Calculated properties

[PBEsol] AgRh4La2As3 [#115] (remark: doubtful: it relaxed to a cell whose proportions differ from the given one's by over 8%): near-Fermi-level density of states (DOS, window half-width ≈ 0.4 eV) = 0.556 states/eV per atom
[HSE06] FeCrAs [#189], substitutional niobium on the chromium site (NbCr), 1 in 9 (remark: not the ground state; doubtful: it includes the strain energy of another functional's geometry): substitution energy E_sub = -1.40 eV
[SOGGA] Ga2Ni3Ba (001) surface [#2], 13.9 Å film: near-Fermi-level density of states (DOS, window half-width ≈ 0.2 eV) = 0.761 states/eV per atom
[r2SCAN] Pd2Pt6B [#225]: near-Fermi-level density of states (DOS, window half-width ≈ 0.4 eV) = 1.209 states/eV per atom
[r²SCAN+SOC] La8Ge5Bi [#82], substitutional silicon on the germanium site (SiGe) (site 1 of 2), 1 in 10: substitution energy E_sub = 0.49 eV
[N12] VNbO5 (010) surface [#11], 3.7 Å film: electron affinity = 4.76 eV
[r2SCAN] Ga3P2As (010) surface [#9], 11.7 Å film: calculated direct band gap = 1.883 eV
[PBEsol] Zn2CdS2Se (11-20) surface [#160], 7.9 Å film: γ_surf = 0.31 J m⁻²